Simulation summary

crystal, symmetry, experimental value, method, result
dirubidium telluride (Rb2Te), "P6_3/mmc, #194", Rb2Te (phase not stated): band gap 3.3 eV, HSE06, calculated band gap 2.54 eV
ordered NbAs0.25P0.75, "Pmm2, #25", -, SevenNet-l3i5 (machine-learned potential), bulk modulus B0 180 GPa